DFT-PBEsol run on hexagonal Bi₂ZnSr₆ (P6̄2m, #189), (101̄0) slab, t_film = 22.9 Å finished: surface energy σ = 0.46 J m-2
PBEsol+SOC run on Fe2IrAl3 (P4/mmm), (110) surface, 4.1 Å film finished: surface energy σ = 2.14 J m-2
HISS run on orthorhombic GdSeO₃Cl (Pnma, #62), (010) slab, t_film = 7.0 Å (remark: doubtful: it includes the strain energy of another functional's geometry) finished: surface energy σ = 0.40 J m-2
PET-MAD-S 1.6 (machine-learned potential) run on orthorhombic Ba₄P₂O (Cmce, #64), (110) slab, t_film = 13.0 Å finished: surface energy σ = 0.63 J m-2
r2SCAN+SOC run on tetragonal ZnPtSr (P4/nmm, #129), (100) slab, t_film = 8.7 Å finished: surface energy σ = 0.91 J m-2
DFT-HSE06 run on tetragonal In₄Ag (I4/mmm, #139), (110) slab, t_film = 9.3 Å (remark: doubtful: it includes the strain energy of another functional's geometry) finished: surface energy σ = 0.42 J m-2
DFT-r2SCAN run on hexagonal AlCu₃Ti₂ (P6₃/mmc, #194), (101̄0) slab, t_film = 4.3 Å finished: surface energy σ = 1.97 J m-2
MACE-MPA-0 (machine-learned potential) run on orthorhombic CoZrMg (Cmcm, #63), (001) slab, t_film = 11.9 Å finished: surface energy σ = 1.40 J m-2
DFT-HSE06 run on rhombohedral Zn₂Be₂MgS₅ (R3m, #160), (112̄0) slab, t_film = 3.7 Å finished: surface energy σ = 0.29 J m-2
DFT-PBEsol run on monoclinic ZrIn₂Te₃ (C2/m, #12), (010) slab, t_film = 19.2 Å finished: surface energy σ = 0.58 J m-2
DFT-HSE06 run on Pt4CuGa (C2/m), (100) surface, 16.5 Å film (remark: doubtful: it includes the strain energy of another functional's geometry) finished: surface energy σ = 1.79 J m-2
vdW-DF2 run on orthorhombic Al₂Ni₂CoTi (Cmmm, #65), (010) slab, t_film = 6.2 Å (remark: doubtful: it includes the strain energy of another functional's geometry) finished: surface energy σ = 1.13 J m-2
DFT-r2SCAN run on triclinic GaPd₈Te₂ (P1̄, #2), (001) slab, t_film = 12.7 Å (remark: doubtful: the cells may differ in a second way, such as a distortion that only some of them made, so their differences needn't come from the stated change) finished: surface energy σ = 0.81 J m-2
HISS run on orthorhombic strontium orthosilicate (Fddd, #70), (001) slab, t_film = 16.1 Å (remark: doubtful: it includes the strain energy of another functional's geometry) finished: surface energy σ = 0.78 J m-2
DFT-r2SCAN run on hexagonal Nb₂YB₆ (P6/mmm, #191), (101̄0) slab, t_film = 14.1 Å finished: surface energy σ = 3.68 J m-2
DFT-HSE06 run on monoclinic Zn₂Pt₂Ti (C2/m, #12), (110) slab, t_film = 9.8 Å (remark: doubtful: it includes the strain energy of another functional's geometry) finished: surface energy σ = 2.08 J m-2